Formula & Symmetry & Case & Theory & Remark & Result \\
\hline
quartz-type GeO2 & - & Al(Ge) defect, charge 0, spin 1/2, about C1 symmetry, nucleus: Ge with 4 O at 1.73 to 1.75 Å, 3.71 Å from the atom with the most spin & hybrid DFT (HSE06) & HSE06, which gave the structure, may spread the hole too far & nuclear quadrupole coupling constant CQ of ⁷³Ge -14.2 MHz; quadrupole asymmetry parameter 0.69; Voronoi atomic spin population ρ -0.001 electrons \\
reaction of Si(NH2)F2-NHSiH3 (cluster model of silicon nitride) with HO2⁻ in water that cleaves the Si-N bond of the cluster while leaving the O-O bond of HO2⁻ intact & - & 3 further explicit waters, etchant at 1 mol/L, associative path & DLPNO-CCSD(T)/CBS//B3LYP-D4 plus ωB97M-V/SMD solvation & this method missed its lab check & relative free energy ΔG of the adduct INT3 at 25 °C with the separated reactants as reference -41.0 kJ mol⁻¹; Gibbs free energy of the fourth transition state (H transfer) relative to the separated reactants at 25 °C -18.6 kJ mol⁻¹; ΔG(INT4) vs. separated reactants (adduct, 25 °C) -29.4 kJ mol⁻¹; Gibbs energy at 25 °C of the fifth transition state, in which the silicon–nitrogen bond breaks, measured from the separate reactants -3.3 kJ mol⁻¹; Gibbs free energy change from the separated reactants to the product complex at 25 °C -46.3 kJ mol⁻¹ \\
diamond cubic Si & Fd-3m & Bi on Si's site next to Se on Si's site, in its lowest form at each charge & DD-r2SCAN & - & P_min (q = 0), lowest principal value of the elastic dipole tensor Pij (P > 0 for expansion) 8.7 eV; P2 (q = 0), elastic dipole tensor eigenvalue with P1 ≤ P2 ≤ P3 (positive for expansion) 8.7 eV; elastic dipole tensor, max. principal value (q = 0, > 0 for expansion) 15.9 eV \\
α-cristobalite SiO2(101) surface with 4.9 single silanol groups per nm² & - & band of the O-H stretch of hydrogen-bonded OH bonded to Si (the highest in wavenumber of 3 such; one mode per cell) at the reacting site after the step O-SiMe3* + Sn(NMe2)4 → O-Sn(NMe2)3* + SiMe3(NMe2) (earlier: SiMe3(NMe2) binds at O-H and loses NMe2 as HNMe2), 1.6 nm² cell & r2SCAN+rVV10 & the product may have lower forms & avg. bond length (stretching bonds) 0.973 Å; Cartesian interatomic force constant along the bond 44.9 eV/Å²; hydrogen-to-oxygen distance in the hydrogen bond 2.11 Å \\
ordered Mg0.5Zn0.5O & Pmc21, no. 26 & P(i) defect, an ordered alloy & DFT (r2SCAN) & the spin is unsure; a lower state may be missing & number of unpaired electrons per defect of charge +5 0.0; number of unpaired electrons per defect of charge +3 0.0; number of unpaired electrons per defect of charge +1 0.0; number of unpaired electrons per defect of charge 0 1; number of unpaired electrons per defect of charge -1 0.0 \\
monoclinic HfO2 & P21/c, no. 14 & Mg(Hf)-W(Hf), charge -1, spin 1/2, about C1 symmetry, nucleus: W with 7 O at 1.86 to 2.22 Å, part of the defect and with the most spin & hybrid DFT (HSE06) & transition-metal guests' couplings missed their lab check; much of the isotropic part may be the PAW potential's error; the PAW potential made test molecules' isotropic parts too large; the orbital term is left out, and may be large; the isotropic part lacks core polarization; in a test radical the isotropic part was over 25% off the all-electron value & tungsten-183 principal hyperfine parameter of least magnitude -111 MHz; intermediate-magnitude principal value of A(¹⁸³W) -167 MHz; largest-magnitude principal value of the ¹⁸³W hyperfine tensor -238 MHz \\
Mo(110)-(2×1)-O, 0.5 ML O in threefold hollow sites & - & one impact of a neutral 50 eV Ar atom, incident along the normal, aimed at a point 0.1 Å from the highest Mo atom, on a line that passes 1.77 Å from O 1.1 Å above the top and 1.78 Å from O 1.1 Å above the top, slab at 0 K & r2SCAN molecular dynamics & not checked against measurements; one trajectory, not a mean & kinetic energy of the scattered Ar 14.31 eV; final-to-initial energy ratio of scattered Ar 28.6 %; θ_out of reflected Ar w.r.t. the surface normal 39 deg; scattering angle of reflected Ar relative to the incident direction 141 deg \\
rhombohedral TiBaO3 & R3m, no. 160 & Ag(Ti) defect & DFT (r2SCAN) & - & r_min(Ag–O), charge state q = -2 2.15 Å; magnitude of the Ag displacement from its lattice site for defect charge -2 0.10 Å; r_min(Ag–O), charge state q = -3 2.24 Å; magnitude of the Ag displacement from its lattice site for defect charge -3 0.04 Å \\
amorphous indium zinc oxide with an atomic In:Zn ratio of 1:1 & - & Zn atom (with a share of the trapped electrons; neighbours O at 1.92, 2.00 and 2.16 Å; nearest metal In at 2.63 Å; 1.57 Å from the defect) at an O vacancy with one H 4.1 Å away (charge -1; as H on metal; the missing O was bonded to 2 In and 2 Zn; the metals nearest to the vacant site are Zn at 1.6 Å, In at 1.8 Å, In at 2.5 Å, In at 3.1 Å and Zn at 3.3 Å) & DFT (r2SCAN) & a learned potential made the glass; metals trap two of the electrons, and in HSE06 such forms are almost never as stable as charge +1 & defect-induced increase in the s-electron population of the atom's sphere 0.04 \\
unsupported (100) nanosheet comprising 6 cationic layers of orthorhombic Pca21-ZrO2 & - & polar axis c, with 4 H2O taken up on each face per 26 Å² cell & PBEsol on r2SCAN+rVV10 geometries & the same calculation in r2SCAN+rVV10 missed its lab check; the bare film is only metastable & total-energy change on adsorption per H2O added to the pristine slab (negative if stabilizing) -1.014 eV \\
F-doped 2H-MoSe2 (P63/mmc) with 2.08% of Se sites substituted (6.7×10²⁰ cm⁻³) & - & bulk layered crystal, periodic array of neutral dopants, at the undoped r2SCAN+rVV10 lattice, site symmetry m, no spin-orbit coupling & LAK on r2SCAN+rVV10 geometries & not checked against measurements; another form is close in energy, and other methods may prefer it; one dopant per cell can't show mixed charge states & no. of free carriers per dopant (host conduction or valence band) 0.00 \\
an O dangling bond (backed by one Si) with Cl in place of the O near the interface of amorphous SiO2 on monolayer MoS2 & - & 1.5 Å into the amorphous SiO2 from interface 1 & HSE06+D3(BJ) & one site in one model; not checked against measurements & passivation reaction energy (negative if exothermic) exchanging atoms with Cl2 molecules and O2 molecules (Fermi level at mid-gap of monolayer MoS2) -0.31 eV \\
α-Ge & - & As(Ge)-Sb(Ge), at the measured lattice, charge 0, atom: Ge with 1 As at 2.43 Å and 3 Ge at 2.45 to 2.46 Å, 2.4 Å from the defect & HSE06 ΔSCF on r2SCAN geometries & such values missed their lab check; one k-point can split like atoms by about 0.3 eV & ΔBE(Ge 2p) vs. defect-free bulk 0.04 eV \\
CH3CH2CH2CH2 adsorbed on Si-terminated TiSi(210) (axes b < c < a) & - & - & RPBE//rev-vdW-DF2 & the same calculation in rev-vdW-DF2 missed its lab check & formation energy ΔEf with respect to gaseous CH4 and H2 3.44 eV \\
W monomer on Ru(0001) with a quarter of the first-layer atoms replaced by Ti & - & - & DFT-PBEsol & the same calculation in r2SCAN+rVV10 missed its lab check on metal adatoms; the added element's arrangement is assumed & E_ads (vs. isolated atom, negative = bound) -8.171 eV \\
amorphous In-Zn oxide (In:Zn = 5:1) & - & O atom (bonded to 4 In at 2.09 to 2.28 Å) (the higher in coupling of 2 such), defect-free, quenched sample 5 & LAK on r2SCAN geometries & such values missed their lab check; a learned potential made the glass & ¹⁷O quadrupolar coupling constant C_Q 2.28 MHz \\
GaInZnO4 & R3m, no. 160 & Ir(Zn) defect, ordered model, charge +3 & HSE06 (partly with r2SCAN force constants) + T-matrix & not checked against measurements; the defect's scattering is probably a little low; a charged defect's resonance can depend on the cell's size; the real, disordered material conducts heat much less well & lowest phonon resonance frequency (sharp or broad resonance) in the scattering phase shifts 2.4 THz \\
Ta(N(CH3)2)2 adsorbed on Al-terminated Al3Ta(110) precovered with 17.2 Al per nm² & - & 1.4 nm² cell & rev-vdW-DF2 & this method missed its lab check on clean surfaces & formation energy relative to Ta(s), CH4(g), NH3(g) and H2(g) 2.96 eV; coverage-induced change in adsorption energy from the clean surface (positive if weaker) 0.25 eV \\
amorphous In-Ga oxide (In:Ga = 1:5) & - & O atom (bonded to 3 Ga at 1.82 to 1.93 Å), defect-free, quenched sample 8 & LAK on r2SCAN geometries & such values missed their lab check; a learned potential made the glass & ¹⁷O quadrupolar coupling constant C_Q 5.24 MHz \\
TaSi2 & P6222, no. 180 & off-center B on the Ta site & DFT (r2SCAN) & not checked against measurements; only metastable, as the same atoms are lower as a pair & E_f − E_f,min for B sites, Si-rich limit bounded by zero native defect formation energy 0.93 eV \\
SiO2 on Si(001) & - & O atom (bonded to 2 Si at 1.62 to 1.65 Å with an angle of 129°; 1.5 Å from the defect's centre; 1.9 Å into the amorphous SiO2 from the interface) at a regular Si-Si bond with added 2 H (charge 0; 1.2 Å into the amorphous SiO2 from the interface) in a stack & r2SCAN ΔSCF on HSE06 geometries & atoms' shifts narrowly missed their lab check; one small model of the interface & O 1s XPS peak shift toward higher binding energy from the average position inside the amorphous SiO2 before the defect is introduced -0.45 eV \\
bare TiN(100) & - & one impact of a neutral 25 eV Ar atom, incident along the normal, aimed at a point 0.1 Å from the highest Ti atom, on a line that passes 0.10 Å from Ti 0.2 Å below the top and 0.10 Å from N 2.2 Å below the top, slab at 0 K, depths below the host's highest atom, negative above it & r2SCAN molecular dynamics & one trajectory, not a mean & kinetic energy of the projectile at t = 1.2 fs 25.03 eV; kinetic energy of the projectile at t = 7.1 fs 25.01 eV; kinetic energy of the projectile at t = 13 fs 24.97 eV; kinetic energy of the projectile at t = 18.9 fs 24.24 eV; kinetic energy of the projectile at t = 25.2 fs 15.99 eV; kinetic energy of the projectile at t = 29.9 fs 2.54 eV \\
amorphous WO3 & - & reaction W-O + HF → W-F + H-O of one molecule with one W-O bond, at one 1.71 Å bond picked for a low transition state, with the attacked W bonded to 5 O, and the leaving O to 1 W & rev-vdW-DF2 on r2SCAN+rVV10 geometries & not checked against measurements; a learned potential made the glass; its cells are open ones, with large voids; the search is unsure in glasses with a metal & pre-reaction complex (PRC) formation energy from the free gas molecule and the empty glass host -0.41 eV \\
aqueous conversion of [Sn(C3H3O4)(H2O)3]⁺ (distorted seesaw, singlet, ligand bound by 1 carboxyl O, protonated at carboxyl O) to [Sn(C3H3O4)(H2O)4]⁺ (square pyramidal, singlet, ligand bound by 1 carboxyl O, protonated at carboxyl O) & - & balanced by liquid water; ligand, in any protonation state: malonate & r2SCAN-D4/SMD//B3LYP-D4 with no outer waters & not checked against measurements & standard Gibbs energy change (ΔG°, 25 °C) 3.7 kJ mol⁻¹ \\
Al3Cu2 & P-3m1, no. 164 & random distribution of copper vacancies, 6.0 per 100 lattice sites, or 15% of the Cu sites & r2SCAN on PBEsol geometries & - & density of states at the Fermi level 0.23 states/(eV atom) \\
gas-phase dissociative ionization e⁻ + Zr(OMe)4(SMe2) → Zr(OMe)4⁺ + Me2S + 2 e⁻ & - & - & r2SCAN-D4//ωB97X-D3(BJ) & not checked against measurements & thermochemical threshold at 0 K 9.07 eV \\
reaction Cu(cyclo[CCH2CH2CHCHCH2CH2CH])(hfac)* → Cu(hfac)* + cyclo[CCH2CH2CHCHCH2CH2CH]* on Al/Cu-terminated θ-CuAl2(101) & - & hfac: hexafluoroacetylacetonate & RPBE//rev-vdW-DF2 & the saddle has no imaginary mode on a rigid slab; the barrier may be too low, as DFT didn't follow the whole path & ETS − EIS, with the adsorbed reactant as initial state 0.04 eV \\
(0001)-oriented β-Si3N4 with 6.0 NH2 and 6.0 NH surface species per nm² & - & band of the Si-N stretch of NH2 bonded to Hf and Si (one mode per cell) at the reacting site before the step N-Hf(NH2)(NMe2)2* + NH3 → N-Hf(NH2)2(NMe2)* + HNMe2 (earlier: Hf(NMe2)4 binds at N-H and loses NMe2 as HNMe2, then NH3 replaces the grafted group's NMe2 with NH2, releasing HNMe2), 1.5 nm² cell & r2SCAN+rVV10 & - & avg. bond length (stretching bonds) 1.758 Å; Cartesian interatomic force constant along the bond 17.0 eV/Å² \\
gas-phase dissociation Co(CO)2(NO)(NMe3) → Co(CO)(NO)(NMe3) + CO & - & - & r2SCAN-D4//ωB97X-D3(BJ) & not checked against measurements & energy required to break the bond at T = 0 K 1.71 eV \\
initially bare Cu(111), after adding 9.1 Cl per nm² & - & one impact of a neutral 25 eV Ar atom, incident along the normal, aimed at a point 0.1 Å from the middle of the widest gap between the top atoms, on a line that passes 0.09 Å from Cu 0.5 Å below the top and 1.39 Å from Cu 2.5 Å below the top, slab at 0 K, depths below the host's highest atom, negative above it & r2SCAN molecular dynamics & the total energy wasn't well conserved; one trajectory, not a mean & kinetic energy of the substrate at t = 516.5 fs 4.33 eV \\
bare Ir(111) surface & - & band of the bend of CH bonded to two C and Pt (mixed with the C-C stretch of CH bonded to two C and Pt; the 2nd highest in wavenumber of 4 such; one mode per cell) at the reacting site after the step Pt(MeCp)Me3 → C9H15Pt* + H* (Pt(MeCp)Me3 dissociates at a C-H bond of the ring's methyl), 1.0 nm² cell & r2SCAN+rVV10 & not checked against measurements; the product may have lower forms & IR intensity per cell with the field normal to the surface 0.4 km/mol \\
amorphous gallium zinc oxide with an atomic Ga:Zn ratio of 1:1 & - & O atom (neighbours Ga at 1.94 Å (which has 4 O), Zn at 2.01 Å (4 O), Zn at 2.04 Å (4 O), Ga at 2.14 Å (4 O); 2.61 Å from the defect) at an O vacancy (charge 0; the missing O was bonded to 3 Ga; nearest metals Ga at 1.6 Å, Ga at 1.7 Å, Ga at 2.4 Å, Zn at 3.0 Å and Zn at 3.4 Å) & DFT (r2SCAN) & not checked against measurements; a learned potential made the glass; with the core hole its sign may differ & initial-state O 1s core-level binding energy shift relative to the O average in the defect-free film 0.77 eV; initial-state contribution to the O 1s binding energy shift, referenced to the same atom with no defect present 0.61 eV \\